* monoclinic Mo2HfO6 (P21/c, no. 14): r2SCAN+U average volume per atom 12 Å³/atom
* tetragonal Al4Au8Ca (100) surface (I4/mmm, no. 139): r2SCAN surface energy per unit area 0.9 J/m^2
* Ca2MnWO6 (P21/c): r2SCAN+U rigidity modulus 70 GPa, Young's modulus 180 GPa
* BaMgPt (P4/nmm): r2SCAN ΔEf -0.8 eV per atom
* cubic Ni2Y2O7 (110) surface (Fd-3m, no. 227), spin polarisation off: r2SCAN surface energy per unit area 1.4 J/m^2
* Ba2GeSiN4 (Cmc21): r2SCAN ΔEf -1.0 eV per atom
* Mg3BN3 (P63/mmc): HSE06 calculated band gap Eg 2.6 eV
* CsSn2Br5 (I4/mcm), (112) surface: r2SCAN+rVV10 surface energy per unit area 0.2 J/m^2
* trigonal GeNF (P-3m1, no. 164): vdW-DF-cx ρ 4.38 g/cm^3, decomposition energy (negative if stable) 100 meV/atom
* ZrSiSe (P4/nmm): PBEsol ρ 6.10 g/cm^3, density of states at the Fermi energy 0.13 per eV per atom [observed: density = 5.98 g/cm³ (tetragonal, X-ray density)]
* orthorhombic WTa2TiP4 (001) surface (Pmm2, no. 25): RPBE (remark: on the Ti side of (001), next to Ti) RPBE activation energy for N2* dissociation 1.05 eV, RPBE transition-state energy for N2 dissociation -0.44 eV, RPBE energy of N2 fragments coadsorbed on neighboring sites -1.89 eV
* UO2(ClO4)2 (P-1): r2SCAN+rVV10 bulk modulus 25 GPa
* cubic Cu3Na3As2S6 (110) surface (I-43m, no. 217): r2SCAN surface energy per unit area 0.1 J/m^2
* Zr3C (P-3m1), (01-12) surface: r2SCAN+rVV10 work function φ 3.7 eV
* Zn2Be4SeS5 (Cm): r2SCAN+rVV10 bulk modulus 89 GPa
* GdCu8Cd3GaGe3Te4Se12 (Pm): r2SCAN ΔEf -0.5 eV per atom
* MgTaON (P63mc): r2SCAN average volume per atom 10 Å³/atom
* tetragonal Pd11TcZr4 (I4/mmm, no. 139): r2SCAN net magnetic moment μ 0.0 Bohr magnetons per atom
* rhombohedral VMg3S4 (R-3m, no. 166): r2SCAN+rVV10 ρ 3.07 g/cm^3, decomposition energy (negative if stable) 34 meV/atom, cohesive energy (E_coh) 4.41 eV per atom
* NaGdTi16Ge14O48 (P1): r2SCAN+U+rVV10 rigidity modulus 31 GPa, Young's modulus 78 GPa
* SrPr2Al2O7 (I4/mmm): r2SCAN+rVV10 DOS effective mass of electrons mde 0.59 m0, DOS effective mass md* for holes 3.14 m0, minimum interband spacing to the next-higher band over near-edge electron states 1.65 eV, electron effective mass in the lightest direction 0.54 m0, electron effective mass in the heaviest direction 0.81 m0, energy of the lowest opposite-spin conduction state above the conduction band minimum 0.00 eV
* Sr4PtBO3N (P4/nmm): r2SCAN+rVV10 ρ 6.32 g/cm^3, decomposition energy (negative if stable) 34 meV/atom, cohesive energy (E_coh) 5.60 eV per atom, density of states at the Fermi energy 0.05 per eV per atom
* GaAlTe2 (P-6m2): DD-RSH-CAM with spin-orbit coupling calculated band gap Eg 1.1 eV
* monoclinic Pt2Ni9W (C2/m, no. 12): r2SCAN bulk modulus 238 GPa
* orthorhombic Bi2GeO5 (Cmc21, no. 36): r2SCAN ρ 8.09 g/cm^3, decomposition energy (negative if stable) 9 meV/atom, cohesive energy (E_coh) 4.36 eV per atom
* cubic HgKF3 (Pm-3m, no. 221): r2SCAN ρ 5.34 g/cm^3, decomposition energy (negative if stable) 57 meV/atom, cohesive energy (E_coh) 2.91 eV per atom
* Sm2Ti3O9 (P-3c1): r2SCAN ΔEf -3.5 eV per atom
* CuMg2ScSe4 (Cm), (20-1) surface: r2SCAN (remark: may be polar) surface energy per unit area 0.4 J/m^2
* monoclinic Lu2Hf2O7 (lutetium hafnate) (C2/m, no. 12), (111) facet: r2SCAN E_vac − E_VBM 6.3 eV
* monoclinic Al2Mg2LiPTe4 (P21, no. 4): r2SCAN calculated band gap Eg 2.8 eV
* AgAuAl2O4 (R-3m): the study of doping limits (r2SCAN, against HSE06's band edges) p-type pinning energy relative to the VBM -1.96 eV, n-type doping limit below the conduction band minimum 1.05 eV
* Ti6C2N (P42/mnm), (113) surface: r2SCAN surface energy per unit area 2.7 J/m^2